Calculations on Co interstitial in a-Ga₂O₃ (charge +3, Fermi level at mid-gap, mean over cells' lowest sites) with r2SCAN+rVV10 on r2SCAN geometries (remark: not checked against measurements; a learned potential made the glass) yield a formation energy in the Co-rich limit (bulk Co reference) of -0.95 eV and an insertion energy relative to an isolated Co atom of -5.84 eV. With r2SCAN, we obtain for the La_{Si} defect in iridium monosilicide (Pnma) (remark: not checked against measurements; may not be converged with the cell's size) a dissolution energy of La with elemental bulk La and Si as reference states of 3.10 eV.